{"compound": "a Si vacancy near the interface of SiO2 on Si(001) under 1.5% biaxial compression", "system": "7.7 Å into the Si from interface 1, at a site bonded to 4 Si", "method": "HSE06", "remark": "one site in one model; one charge is only metastable; this method missed its lab check", "vertical level above valence band of Si (charge +2 to +1) [eV]": -0.13, "relaxation energy after the vertical transition (charge +2 to +1) [eV]": 0.18, "vertical level above valence band of Si (charge +1 to +2) [eV]": -0.45, "relaxation energy after the vertical transition (charge +1 to +2) [eV]": 0.15, "mass-weighted displacement ΔQ between the charge states (+2/+1) [amu^½ Å]": 2.2}
{"compound": "reaction Br2 + In(OH)2(AsH2)(H2O) → AsH2Br + InBr(OH)2(H2O) in aqueous solution", "system": "1 M undissociated species in pure water, implicit solvent only", "method": "DLPNO-CCSD(T)/CBS//B3LYP-D4 plus ωB97M-V/SMD solvation", "remark": "checked against only a few measurements", "Gibbs energy of reaction at 25 °C [kJ/mol]": -204.7}